First-principles data

According to r²SCAN, Li<sub>5</sub>H<sub>4</sub>F [R-3m] (remark: without LO-TO splitting) has a highest Γ-point phonon frequency of 1150 cm⁻¹.

According to rVV10, SnC<sub>2</sub>N<sub>2</sub>Se<sub>2</sub> [P-1] (remark: doubtful) has a hole effective mass (harmonic mean over directions) of 1.060 m₀.